Computed values

When gallium aluminum phosphide (Ga3AlP4) [I-42m] (lattice parameters set to Ga3AlAs4 values) is calculated with PBEsol+D3(BJ), the hole mass (harmonic mean over directions) is 0.202 m_e. When rock-salt SrS (+1.2% (001) biaxial strain) is calculated with DFT-LDA, the hole mass (harmonic mean over directions) is 0.493 m_e, the energy relative to the unstrained cell is 3.044 meV/atom and the mean in-plane stress, positive in tension is 1.677 GPa.